Computed values

When the orthorhombic CoTeO3 (001) surface (Pnma) is calculated with r2SCAN, the ionisation energy is 5.10 eV.

We ran r2SCAN+U+rVV10 on the orthorhombic LiNi2O4 (110) surface (Imma) (remark: may be polar) and found that its surface energy per unit area is 1.37 J/m².

We ran PBEsol on tetragonal Cu2InO4 (I41/a) (compare: mixture) and found that its GGA-PBEsol atomic volume is 10.26 A^3/atom, its energy of formation ΔE_f (GGA-PBEsol) is -0.953 eV per atom and its maximum local magnetic moment (PBEsol) is 0.20 μ_B.

We ran r2SCAN+rVV10 on the orthorhombic SrIn2S4 (011) surface (Pnma) and found that its surface energy per unit area is 0.80 J/m².

When orthorhombic CsNaSi2O5 (Pna21) is calculated with r2SCAN, the bulk modulus B_0 is 38 GPa.

When the (013) surface of Y2WO6 (P2/c) (on: cation) is calculated with r2SCAN (remark: with the H2O split), the energy change upon H2O adsorption on a metal or metalloid ion is -1.70 eV and the ΔΔE_ads(H2O − NH3) at a metal/metalloid ion site is -0.43 eV.

When tetragonal Mg2HgCdS4 (I-42m) is calculated with PBEsol, the bulk modulus B_0 is 59 GPa.

We ran r2SCAN+rVV10 on monoclinic Rh3Te4 (C2/m) and found that its formation enthalpy is -0.43 eV per atom.